Calculated properties

Within RPBE on rescaled r2SCAN geometries, a suspended 0.64 nm diameter [10-10]-oriented nanowire of Al₃Pd₂ [P-3m1, no. 164] (15 atoms per repeat, as Al9Pd6) (remark: this method missed its lab check on elements' work functions; partly reconstructed from the ideal cut) is found to have a Φ of 4.15 eV. Within ωB97M-V/SMD//B3LYP-D4, the second transition state in the aqueous oxidation of the Si-H bond of Si(OSiH3)(SiH3)2-H (a cluster model of silicon's native oxide) by H2O2 with HCl (3 further explicit waters, etchant at 1 mol/L, its parts already together, multistep oxidation; at this point: H-O forms, Si-H breaks, O-O breaks and H transfer) is found to have a Si–H(leaving group) Wiberg bond index of 0.65, a q_IAO(central Si) of 0.79 e and a leaving-hydrogen IAO charge of -0.19 e. Within harmonic transition-state theory on RPBE//rev-vdW-DF2, the reaction CoCl2* → CoCl* + Cl* on Si-terminated CoSi2(111) precovered with 5.4 CH3 per nm² (1.12 nm² cell) (remark: the surface itself rearranges; the layer rearranges into a lower form than its reference; the saddle has no imaginary mode on a rigid slab) is found to have a decadic logarithm of the forward rate coefficient in s⁻¹ at 200 °C of 5.8, a decadic logarithm of the forward rate coefficient in s⁻¹ at 300 °C of 7.0, a decadic logarithm of the forward rate coefficient in s⁻¹ at 400 °C of 7.8 and a log10 of the reverse reaction rate per site in s⁻¹ at unit coverages and 300 °C of 3.3. the reactant complex of the gas-phase silylation MoH2Cp2 + Si2Cl6 → MoH(SiCl3)Cp2 + SiHCl3 (singlet) was studied in PBE0-D3(BJ)//ωB97X-D3(BJ) (remark: not checked against measurements), where its relative enthalpy at 298 K (vs. separated reactants) equals -20.7 kJ/mol. Within r2SCAN ΔSCF on r2SCAN+rVV10 geometries, a Cl atom (bonded to 3 Ir of the surface) of reacted SOCl2 (split into ClOS (on Ir and O) and Cl (on Ir)) on Ir(111) with a quarter monolayer of O adsorbed at fcc hollows in a (2×2) pattern (coverage 0.98 per nm²) (remark: other products may be lower) is found to have a BE(Cl 2p3/2) relative to the Fermi edge with single-line experimental calibration of 198.38 eV. W(100) slab, initially bare, with F surface coverage of 5.0 atoms per square nanometre (0.80 nm² cell) was studied in RPBE//r2SCAN+rVV10 (remark: r2SCAN+rVV10 missed its lab check on level shifts; r2SCAN+rVV10's magnetism here may be an artefact), where its electron work function equals 5.25 eV and its ΔΦ relative to the unmodified surface equals 1.07 eV. an O vacancy with added S near the interface of orthorhombic Hf0.5Zr0.5O2(100) on amorphous SiO2 (0.7 Å into the orthorhombic Hf0.5Zr0.5O2 from interface 1) was studied in TASK (remark: one site in one model; a metastable level in HSE06; includes a wider rearrangement of the stack; the same calculation in HSE06 missed its lab check), where its trap level E_t(+4/+3) referenced to E_V of orthorhombic Hf₀.₅Zr₀.₅O₂ equals 0.94 eV and its trap level E_t(+3/+2) referenced to E_V of orthorhombic Hf₀.₅Zr₀.₅O₂ equals 1.22 eV. Zr incorporated on the Ru sublattice (ZrRu) in TiRu [Pm-3m, no. 221] (rich limits set by the pure elements or spontaneous vacancies, ignoring other compounds) was studied in RPBE on r2SCAN geometries (remark: not checked against measurements; may not be converged with the cell's size), where its dissolution energy of Zr from bulk Zr (Ru-rich) equals 2.69 eV and its dissolution energy of Zr from bulk Zr (Ti-rich) equals 1.21 eV. Fe diffusion by exchange with a vacancy in TaSi₂ (tantalum disilicide) [P6₂22, no. 180] (on Ta's site, paired with a vacancy of Ta) was studied in PBEsol on r2SCAN geometries, where its transition-state iron magnetic moment equals 0 Bohr magnetons. A surface Zr atom (bonded to 6 O, and to As of the adsorbate; 1.1 Å below the adsorbate-free surface's top heavy atom) beside intact adsorbed AsH3 on clean (-111) face of ZrO₂ in the monoclinic phase (coverage 0.75 per nm²) was studied in r2SCAN ΔSCF on r2SCAN+rVV10 geometries (remark: its lab check passed, but had no case like this; its calibration, in a metal, may not carry over; less sure for a transition metal in a compound), where its Zr 3d5/2 core ionization energy (relative to the vacuum level of the surface with no adsorbate, calibrated using one experimental peak) equals 186.86 eV. the gas-phase adduct of Nb(NH₂)₂F₃ with NH₃ preceding protonolysis to Nb(NH₂)₃F₂ and HF (singlet) was studied in r2SCAN-D4//ωB97X-D3(BJ) (remark: not checked against measurements), where its relative enthalpy at 298 K (vs. separated reactants) equals -80.0 kJ/mol. Sc incorporated on the Si sublattice next to a native C interstitial (Sc(Si)–Cᵢ) in 4H-carborundum (on the quasi-cubic site of Si, net spin 1 μB at charge 0 and 0 μB at charge -1, in a metastable form at charge -1) was studied in HISS (remark: such values missed their lab check), where its Franck–Condon shift d_FC in charge state 0, from the geometry of charge state -1 equals 0.64 eV, its Huang–Rhys factor on the q = 0 potential energy surface, starting from the q = -1 structure equals 9.8, its energy of the effective phonon mode at charge 0, 1D configuration coordinate for the 0/-1 transition equals 61 meV, its Franck–Condon shift d_FC in charge state -1, from the geometry of charge state 0 equals 0.63 eV, its Huang–Rhys factor on the q = -1 potential energy surface, starting from the q = 0 structure equals 9.3 and its energy of the effective phonon mode at charge -1, 1D configuration coordinate for the 0/-1 transition equals 63 meV. Within transition-state theory with Eckart tunneling on CCSD(T)//ωB97X-D3(BJ), gas-phase abstraction from MoOCl₃ by SiCl₃ to form MoOCl₂ and SiCl₄ (remark: not checked against measurements; overstated, as the saddle lies below the reactants; its basis overbinds saddles with such heavy atoms, so the barrier is probably too low) is found to have a log10 k at 100 °C (high-pressure limit, k in cm³ molecule⁻¹ s⁻¹) of -10.5, a log10 k at 200 °C (high-pressure limit, k in cm³ molecule⁻¹ s⁻¹) of -11.6, a log10 k at 300 °C (high-pressure limit, k in cm³ molecule⁻¹ s⁻¹) of -12.4 and a log10 k at 400 °C (high-pressure limit, k in cm³ molecule⁻¹ s⁻¹) of -12.9. Within r2SCAN on HSE06 geometries, F incorporated on the O sublattice next to In incorporated on the Hf sublattice (FO–InHf) in monoclinic hafnium(IV) oxide (charge +1, spin 1/2, on the O site with 3 Hf at a mean 2.08 Å, about C1 symmetry, nucleus: O with 3 Hf at 2.04 to 2.19 Å, 2.77 Å from the atom with the most spin) (remark: in a test radical the isotropic part was over 25% off the all-electron value) is found to have a ¹⁷O A_iso of -11.2 MHz and a uniaxial hyperfine constant b of the oxygen-17 nucleus (A∥ = a + 2b) of -10.9 MHz. Within RPBE ΔSCF on r2SCAN+rVV10 geometries, a surface Ti atom (bonded to 5 N, and to Cl of the adsorbate; 0.1 Å below the adsorbate-free surface's top heavy atom; one of 4 alike) beside the adsorbed product of the step Si2Cl6 → SiCl3* + SiCl3* (SiCl3 = trichlorosilyl) on bare TiN(100) (coverage 0.86 per nm²) (remark: its lab check passed, but had no case like this; its calibration, in a metal, may not carry over; the product may have lower forms) is found to have a BE(Ti 2p3/2) relative to the Fermi edge with single-line experimental calibration of 454.93 eV. Li incorporated on the Mg sublattice next to an O vacancy (LiMg–VO) in MgO (magnesium monoxide) (charge +1) was studied in DFT (r2SCAN) (remark: such values missed their lab check), where its initial-state O 1s core-level binding-energy shift relative to the perfect crystal, averaged over 4 atoms 2.3 Å from the defect center equals 0.18 eV, its defect-induced change in the 1s binding energy of one oxygen atom 3.1 Å from the center of the defect (initial-state model, relative to the perfect crystal) equals -0.03 eV and its initial-state O 1s core-level binding-energy shift relative to the perfect crystal, averaged over 4 atoms 3.8 Å from the defect center equals 0.69 eV. An H atom (neighbours Zn at 1.60 Å (which has 3 O), Zn at 1.73 Å (3 O); nearest O at 2.74 and 2.92 Å) at an O vacancy holding one H (charge -1; as H on metal; the missing O was bonded to 1 In and 2 Zn; nearest metals Zn at 1.7 Å, Zn at 1.9 Å, In at 2.3 Å, Ga at 3.3 Å and Ga at 3.7 Å) in amorphous mixed oxide of indium, gallium and zinc in the atomic proportions 1:2:1 was studied in HSE06 on r2SCAN geometries (remark: such values missed their lab check, which had only other elements; a learned potential made the glass; metals trap two of the electrons, and in HSE06 such forms are almost never as stable as charge +1), where its ²H C_Q equals 0.065 MHz and its asymmetry parameter of the nuclear quadrupole interaction equals 0.53. Within r2SCAN+rVV10, a reconstructed hydroxylated tetragonal SrTiO₃(001), SrO-terminated, with OH bridging two Sr and lattice OH, after adsorbing 0.8 HCl per nm² (1.21 nm² cell) (remark: a rebuilt layer, which a real surface needn't reach) is found to have a broken backbonds per supercell of 1. An In atom (bonded to 5 O and 1 H; to 6 O without the defect; 2.08 Å from the defect) at an O vacancy holding two H (charge +2; as one H on metal and a hydroxyl; the missing O was bonded to 1 In and 2 Zn; nearest metals Zn at 1.9 Å, Zn at 2.0 Å, In at 2.1 Å, In at 3.3 Å and Ga at 3.4 Å) in amorphous mixed oxide of indium, gallium and zinc in the atomic proportions 3:1:2 was studied in LAK on r2SCAN geometries (remark: such values missed their lab check, which had only other elements; a learned potential made the glass; the sign means little, as η is near 1), where its quadrupole coupling constant C_Q of ¹¹⁵In equals 38 MHz. Li incorporated on the Zn sublattice next to a Zn vacancy (LiZn–VZn) in ZnSe (zinc monoselenide) (charge -1, atom: Zn with 3 Se at 2.37 to 2.40 Å, 4.4 Å from the defect) was studied in HSE06 ΔSCF on r2SCAN geometries (remark: such values missed their lab check, which had only other elements), where its Zn 2p core-level shift (CLS) referenced to the ideal bulk crystal equals 0.41 eV. the reaction ZrCl4(g) + Si2Cl6(g) + 5 H2(g) → ZrSi2(s) + 10 HCl(g) was studied in RPBE//rev-vdW-DF2 (remark: this method missed its lab check, putting depositions too far uphill), where its electronic energy change of the reaction, ΔE equals 7.62 eV, its reaction free energy at 200 °C with each gas at 1 bar equals 5.53 eV, its reaction free energy at 300 °C with each gas at 1 bar equals 5.10 eV and its reaction free energy at 400 °C with each gas at 1 bar equals 4.67 eV. wurtzite-type GaN with chromium substituted on 16.7% of the cation sites (stress-free, one quasi-random Ga40Cr8N48 cell) was studied in hybrid DFT (HSE06) (remark: not checked against measurements; the cell is held, and may deform if free), where its ε_⊥^S (static, E ⊥ c) equals 11.03 and its ε_∥(0) for E ∥ c at fixed strain equals 11.52. A Zn atom (bonded to 5 O; 3.93 Å from the defect) at an O vacancy (charge 0; the missing O was bonded to 2 In and 2 Zn; nearest metals In at 1.6 Å, In at 1.8 Å, Zn at 2.3 Å, Zn at 2.5 Å and Zn at 3.2 Å) in amorphous mixed oxide of indium, gallium and zinc in the atomic proportions 3:1:1 was studied in HSE06 on r2SCAN geometries (remark: such values missed their lab check; a learned potential made the glass; includes a lasting rearrangement of the glass), where its QCC C_Q for Zn-67 equals -16.4 MHz. A C atom (in C2H5; bonded to 2 H and C, and to Ge of the surface) of the adsorbed product of the step Ge-H* + ZnEt2 → Ge-Et* + ZnHEt on hydrogen-passivated Ge(100)-2×1 surface with a single H on every dimer atom (coverage 0.78 per nm²) was studied in r2SCAN+rVV10 (remark: the product may have lower forms), where its C–H bond length equals 1.09 Å, its internuclear distance of the carbon-carbon bond equals 1.52 Å, its C–Ge bond length to the surface equals 1.97 Å and its vertical position with respect to the top non-H surface atom prior to adsorption equals 1.9 Å.